Simulation summary

compound & symmetry & theory & result \\
\hline
V$_6$CrSb$_3$O$_{24}$ & R3, #146 & r²SCAN+U & Cr 3d PDOS per atom integrated over occupied states 4.0; VBM-referenced center of mass of the occupied Cr 3d partial DOS -2.15 eV; V 3d PDOS per atom integrated over occupied states 2.9; VBM-referenced center of mass of the occupied V 3d partial DOS -3.83 eV; Sb 5s PDOS per atom integrated over occupied states 0.6; VBM-referenced center of mass of the occupied Sb 5s partial DOS -8.68 eV \\
LiH2SeI & Pmma & r²SCAN+rVV10 & H 1s PDOS per atom integrated over occupied states 0.7; VBM-referenced center of mass of the occupied H 1s partial DOS -4.85 eV; Se 4p PDOS per atom integrated over occupied states 4.4; I 5p PDOS per atom integrated over occupied states 5.6; VBM-referenced center of mass of the occupied I 5p partial DOS -1.00 eV \\
Ni$_{12}$NdB$_6$ & Cmc2$_1$, #36 & r2SCAN meta-GGA & Nd 5d PDOS per atom integrated over occupied states 2.1; mean energy of the filled neodymium 5d states measured from the Fermi level -3.04 eV; Ni 3d PDOS per atom integrated over occupied states 8.8; mean energy of the filled nickel 3d states measured from the Fermi level -2.41 eV; B 2p PDOS per atom integrated over occupied states 2.7; mean energy of the filled boron 2p states measured from the Fermi level -4.56 eV \\
AuCuCa$_2$P$_2$ & P$\bar{6}$m2, #187 & r2SCAN meta-GGA & Cu 3d PDOS per atom integrated over occupied states 9.8; mean energy of the filled copper 3d states measured from the Fermi level -3.85 eV; Au 5d PDOS per atom integrated over occupied states 9.5; mean energy of the filled gold 5d states measured from the Fermi level -6.17 eV; P 3p PDOS per atom integrated over occupied states 4.6; mean energy of the filled phosphorus 3p states measured from the Fermi level -3.90 eV \\